Li2TiTaAl4 (space group P4/mmm, tetragonal), face: (0 0 1); DFT (r2SCAN); relative area of the {001} form in the equilibrium morphology 23 %
Zr3Te (space group I-4, tetragonal); DFT (r2SCAN); relative area of the {001} form in the equilibrium morphology 2 %
YHg2 (space group P6/mmm, hexagonal), face: (0 0 1); DFT (r2SCAN); relative area of the {001} form in the equilibrium morphology 0.0 %
PbSnTe2 (space group P4/mmm, tetragonal); r2SCAN+rVV10; relative area of the {001} form in the equilibrium morphology 9 %
CsPt4Ga3 (space group P4/mmm, tetragonal), face: (0 0 1); r2SCAN+rVV10; relative area of the {001} form in the equilibrium morphology 46 %
Sr3Ga2O6 (space group I4/mmm, tetragonal); DFT (r2SCAN); relative area of the {001} form in the equilibrium morphology 31 %
BaOs2P2 (space group I4/mmm, tetragonal), face: (0 0 1); DFT (r2SCAN); relative area of the {001} form in the equilibrium morphology 37 %
rhombohedral aluminium trifluoride, face: (0 0 1); DFT (r2SCAN); relative area of the {001} form in the equilibrium morphology 0.0 %
DyCu4Al8 (space group I4/mmm), face: (0 0 1); DFT (r2SCAN); relative area of the {001} form in the equilibrium morphology 1 %
Ba3SiO5 (tribarium silicate) (space group I4/mcm, tetragonal), face: (0 0 1); r2SCAN+rVV10; relative area of the {001} form in the equilibrium morphology 0.0 %
Ga2SbP (space group I-42d); r2SCAN+rVV10; relative area of the {001} form in the equilibrium morphology 0.0 %
Zn4P2BrCl (space group I-42m, tetragonal), face: (0 0 1); DFT (r2SCAN); relative area of the {001} form in the equilibrium morphology 28 %
Ti4O4N (space group I4/m, tetragonal), face: (0 0 1); DFT (r2SCAN); relative area of the {001} form in the equilibrium morphology 24 %
LiGaS2 (lithium gallium disulfide) (space group P-4m2, tetragonal), face: (0 0 1); r2SCAN+rVV10; relative area of the {001} form in the equilibrium morphology 8 %
Na2Ti2Ge2O (space group I4/mmm, tetragonal), face: (0 0 1); DFT (r2SCAN); relative area of the {001} form in the equilibrium morphology 55 %
AgIn3As2Te2 (space group P-4m2, tetragonal); r2SCAN+rVV10; relative area of the {001} form in the equilibrium morphology 32 %
NdRuGeF (space group P4/nmm, tetragonal), face: (0 0 1); DFT (r2SCAN); relative area of the {001} form in the equilibrium morphology 29 %
KPt2In2 (space group I4/mmm, tetragonal), face: (0 0 1); r2SCAN+rVV10 (remark: with most of the surface rearranged); relative area of the {001} form in the equilibrium morphology 27 %
Hg2ZnMnTe4 (space group I-42m, tetragonal), face: (0 0 1); r2SCAN+rVV10; relative area of the {001} form in the equilibrium morphology 19 %
Cu2MgSiS4 (space group I-42m, tetragonal), face: (0 0 1); r2SCAN+rVV10 (remark: with most of the surface rearranged); relative area of the {001} form in the equilibrium morphology 23 %
CaLaAsTe (space group P4/mmm, tetragonal), face: (0 0 1); r2SCAN+rVV10; relative area of the {001} form in the equilibrium morphology 36 %
TlAlAs2 (space group P-4m2, tetragonal), face: (0 0 1); r2SCAN+rVV10; relative area of the {001} form in the equilibrium morphology 1 %
NaHg2AlTe4 (space group I-42m, tetragonal), face: (0 0 1); r2SCAN+rVV10 (remark: with most of the surface rearranged); relative area of the {001} form in the equilibrium morphology 30 %
Ba2Nd2Hg2H (space group I-4, tetragonal), face: (0 0 1); r2SCAN+rVV10 (remark: with most of the surface rearranged); relative area of the {001} form in the equilibrium morphology 41 %